P2Te2O9 [Cc, no. 9], (010) facet, top layer O, then Te, from the bulk band edges by r2SCAN => ionization potential 8.38 eV